At the HSE06 level, orthorhombic Hf2PbBaO6 [Amm2] shows a computed band gap of 5.1 eV. At the CHGNet 0.3.0+D3(BJ) (machine-learned potential) level, alpha-LiAlO2 [R-3m] (+2.4% uniaxial strain along [1-100]) (remark: without LO-TO splitting) shows a maximum zone-center phonon frequency (no LO-TO splitting) of 641 1/cm.